r2SCAN meta-GGA predicts that trigonal rubidium lithium platinum fluoride (RbLiPtF6) in P312 has an elastic stiffness constant C33 of 48.21 GPa, an elastic stiffness constant C44 of 14.26 GPa, a ν (Hill average) of 0.315, a longitudinal acoustic velocity (polycrystalline average) of 3.160 km/s, a transverse wave speed cT in a polycrystalline solid of 1.643 km/s and an elastic Debye temperature θD of 215.2 K.
HSE06 hybrid DFT gives Ru2Te in P63/mmc an elastic stiffness constant C33 of 263.9 GPa, an elastic stiffness constant C44 of 59.48 GPa, a ν (Hill average) of 0.378, a longitudinal acoustic velocity (polycrystalline average) of 5.043 km/s, a transverse wave speed cT in a polycrystalline solid of 2.236 km/s and an elastic Debye temperature θD of 290.8 K.
DFT (PBEsol) gives Ag3InSn2 in P6/mmm an elastic stiffness constant C33 of 93.14 GPa, an elastic stiffness constant C44 of 11.10 GPa, a ν (Hill average) of 0.386, a longitudinal acoustic velocity (polycrystalline average) of 3.373 km/s, a transverse wave speed cT in a polycrystalline solid of 1.456 km/s and an elastic Debye temperature θD of 172.1 K.
DFT (PBEsol) gives Ge-III an elastic stiffness constant C33 of 86.28 GPa, an elastic stiffness constant C44 of 48.77 GPa, a ν (Hill average) of 0.189, a theoretical Vickers hardness (Hv, empirical model) of 7.134 GPa, a longitudinal acoustic velocity (polycrystalline average) of 4.577 km/s and a transverse wave speed cT in a polycrystalline solid of 2.834 km/s. In the lab, Ge (Fd-3m) shows a longitudinal speed of sound of 5.41 km/s and a transverse speed of sound of 3.1 km/s (293 K). In the lab, Ge (diamond, Fd-3m) shows a Poisson's ratio of 0.27 (300 K) and a Vickers hardness of 780 kgf/mm².